First-principles data

At the GGA-PBEsol level, Mg on B's site next to interstitial H in h-BN (space group P63/mmc) (at the measured lattice, charge +1, C1 but nearly Cs symmetry) shows a bond length H-N (at the defect) of 1.031 Å and a distance H···N (to the nearest acceptor that the defect's H faces) of 2.172 Å.